First-principles data

Within PBEsol ΔSCF on r2SCAN geometries, a vacancy of As in CuAu-I ordered InGaAs2 [P-4m2] (In and Ga in alternate (001) planes (the real alloy is mostly random), charge +1, atom: As with 2 Ga at 2.41 to 2.50 Å and 2 In at 2.64 to 2.67 Å, 4.0 Å from the defect) (remark: such values missed their lab check; one k-point can split like atoms by about 0.3 eV) is found to have an As 3d core-level shift relative to the perfect crystal of 0.35 eV. A boron–hydrogen defect pair (B_Ga–H_i) in zinc-blende gallium arsenide [F-43m] (charge +1, atom: As with 1 H at 1.54 Å, 1 B at 2.14 Å and 2 Ga at 2.53 Å, 1.5 Å from the defect) was studied in PBEsol ΔSCF on r2SCAN geometries (remark: such values missed their lab check; one k-point can split like atoms by about 0.3 eV), where its As 3d core-level shift relative to the perfect crystal equals 0.97 eV. Within PBEsol ΔSCF on HSE06 geometries, an As atom (bonded to 1 Al at 2.45 Å and 3 Ga at 2.46 Å; 7.8 Å into the Al0.25Ga0.75As from the interface) in a stack of fully strained Al0.25Ga0.75As epilayer on GaAs(001) (remark: atoms' shifts narrowly missed their lab check; one small model of the interface; the alloy is an ordered stand-in; includes this model's interface dipole) is found to have an As 3d core-electron binding energy shift (ΔCEBE), with the GaAs interior average set to zero of -0.03 eV, an As 3d BE shift due to initial-state effects, relative to the average BE inside the GaAs of -0.09 eV and an As 3d binding-energy shift due to final-state effects (reference: average line inside the GaAs) of 0.06 eV. An arsenic–boron defect pair (AsSi–BSi) in alpha-quartz silica (charge 0, atom: As with 4 O at 1.64 to 1.71 Å, part of the defect) was studied in PBEsol ΔSCF on r2SCAN geometries (remark: such values missed their lab check), where its As 3d core-level binding energy shift relative to substitutional As on the Si site in charge state +1 equals -1.49 eV. Within r2SCAN ΔSCF on HSE06 geometries, an As atom (bonded to 2 Ga at 2.46 Å and 1 In at 2.67 Å; 2.5 Å from the defect's centre; 0.5 Å into the In0.5Ga0.5As from the interface) at a Ga dangling bond (backed by three As) (charge +1; 1.3 Å into the In0.5Ga0.5As from the interface) in a stack of Al2O3 on (110) In0.5Ga0.5As (remark: atoms' shifts narrowly missed their lab check; one small model of the interface; the alloy is an ordered stand-in) is found to have an As 3d core-level shift relative to the same atom in the defect-free structure of 0.54 eV. The arsenic vacancy (VAs) in cubic aluminum arsenide (charge -1, atom: As with 4 Al at 2.44 to 2.48 Å, 4.0 Å from the defect) was studied in PBEsol ΔSCF on r2SCAN geometries (remark: such values missed their lab check), where its As 3d core-level shift relative to the perfect crystal equals -0.42 eV.